DFT results

Task: estimate the r2SCAN+rVV10 result for AlIrSe3 in R3m.
Answer: volume 22.1 A^3/atom

Task: estimate the r2SCAN result for gallosilicate bromide sodalite (Na4Ga3Si3O12Br).
Answer: volume 15.8 A^3/atom

Task: estimate the HSE06 result for aluminium monosulfide (AlS) in #194.
Answer: volume 24.3 A^3/atom

Task: estimate the r2SCAN result for VRu2Rh8Ir in #123.
Answer: volume 13.6 A^3/atom

Task: estimate the LDA result for NbC8 in P6/mmm.
Answer: volume 8.9 A^3/atom

Q: What does optB86b-vdW give for TlOH in R3m?
A: The volume is 18.3 A^3/atom.

Q: What does r2SCAN give for SiBAs in Imm2?
A: The volume is 15.7 A^3/atom.

Task: estimate the r2SCAN result for Li2Pt2As in #15.
Answer: volume 17.0 A^3/atom